tetragonal Ti4TaCo3 [P4/mmm, no. 123] / PBEsol / cell volume per atom 13.7 Å^3/atom
tetragonal SrCa2LaRh [P4/mmm, no. 123] / r2SCAN+rVV10 / E_f -0.27 eV/atom
monoclinic PtSeSO8 [Cm, no. 8], biaxially strained by -0.8% in the (010) plane / r2SCAN+D3(BJ) (remark: without LO-TO splitting) / highest phonon wavenumber at q = 0 (without LO–TO splitting) 1349 cm^-1
TlCoCl3 [P63/mmc], -2.4% biaxial strain in the (10-10) plane / r²SCAN / cell volume per atom 23.9 Å^3/atom
cubic ZnTa2N4 [Fd-3m, no. 227] / MACE-MPA-0 (machine-learned potential) / E_f -0.84 eV/atom
MnNi2O6 [P-31m] / HSE06 / largest on-site spin moment 2.954 μB
cubic Mg6SnO8 [Fm-3m, no. 225] / HSE06 / calculated lowest direct band-gap energy E_dir 5.576 eV
orthorhombic La4Cu3Ge [Pmm2, no. 25], biaxially strained by +1.6% in the (001) plane / r²SCAN / DOS near EF (about ±0.2 eV) 1.034 states/eV per atom
trigonal Ag2GaAlO4 [P-3m1, no. 164] / r²SCAN / minimum optical phonon frequency ω_min at the Γ point (imaginary modes negative) 56.16 cm^-1 / direction-averaged lattice contribution to the thermal conductivity at room temperature 27.97 W/(m·K) / κL (⊥ c, 300 K) 28.72 W/(m·K) / lattice thermal conductivity in the c direction at room temperature 26.46 W/(m·K) / average lattice thermal conductivity of the isotopically pure crystal at room temperature 28.41 W/(m·K)
tetragonal Pb4F4I3Br [I4mm, no. 107] / r2SCAN+rVV10 / hole effective mass (harmonic mean over directions) 0.804 mₑ
rhombohedral YCuSe2 [R-3m, no. 166] / r²SCAN (remark: without LO-TO splitting) / highest phonon wavenumber at q = 0 (without LO–TO splitting) 319 cm^-1
L12 VNi3 / PBEsol / B0 234 GPa
monoclinic BaPbHf2O6 [Cm, no. 8] / HISS / cell volume per atom 15.7 Å^3/atom
tetragonal NbZn [P4/mmm, no. 123] / r2SCAN+SOC / resistivity–mean free path product in the basal plane 8.100 10⁻¹⁶ Ω m² / (ρλ)_c 24.06 10⁻¹⁶ Ω m²
SrCaCd2 [Fm-3m], on the lattice of SrCaAg2 / HSE06 / calculated band gap 0.00 eV
Rb4OBrI [I4mm] / SCAN+rVV10 / E_f -1.65 eV/atom